{"compound": "CaCu4P2", "space_group": "P21/c", "system": "spin-orbit: if heavy", "method": "anisotropic Eliashberg theory in r²SCAN", "superconducting temperature by anisotropic Eliashberg theory in r2SCAN, with any correction for spin-orbit coupling [K]": 0.0}
{"compound": "Ce3CoC4", "space_group": "P-1", "method": "r²SCAN", "volume [Å³ per atom]": 16}
{"compound": "SrCo2(AsO4)2", "space_group": "P-3", "method": "r²SCAN+U", "bulk modulus [GPa]": 80}
{"compound": "Sr2ZnS3", "space_group": "Pnma", "method": "G0W0 with spin-orbit coupling", "calculated band gap [eV]": 4.1}
{"compound": "Ag3GeO4", "space_group": "P-1", "method": "r²SCAN", "volume [Å³ per atom]": 15}
{"compound": "In2TeS4 (110) surface", "space_group": "I4/m", "method": "r²SCAN", "surface energy [J/m²]": 0.2}
{"compound": "Mg3CdS4", "space_group": "P-43m", "method": "r²SCAN", "electronic permittivity": 4.14}
{"compound": "Sc3Pt4In", "space_group": "Pmma", "method": "r²SCAN", "bulk modulus [GPa]": 151}
{"compound": "BaMg5Pd2", "space_group": "Immm", "method": "r²SCAN", "resistivity at 300 K of a square wire 8 nm wide in r2SCAN, with any correction for spin-orbit coupling [μΩ cm]": 23.6, "Drude lifetime of the electrons at 300 K in r2SCAN, with any correction for spin-orbit coupling [fs]": 13.2, "phonon-limited resistivity at 77 K by Ziman's formula [μΩ cm]": 2.74, "plasma energy in r2SCAN, with any correction for spin-orbit coupling [eV]": 4.87, "rise of the phonon-limited resistivity with temperature at 300 K in r2SCAN, with any correction for spin-orbit coupling [% per K]": 0.357, "ratio of the highest to the lowest resistivity by direction in r2SCAN, with any correction for spin-orbit coupling": 1.50}
{"compound": "Zr3GeO8", "space_group": "I-42m", "method": "r²SCAN", "formation energy [eV per atom]": -3.3}
{"compound": "In3AsS3 (201) surface", "space_group": "Cm", "method": "r²SCAN+rVV10", "surface energy [J/m²]": 0.6}
{"compound": "NdBiAl2O6", "space_group": "Imm2", "method": "r²SCAN+rVV10", "density [g/cm³]": 7.87, "energy above competing phases [meV/atom]": 22}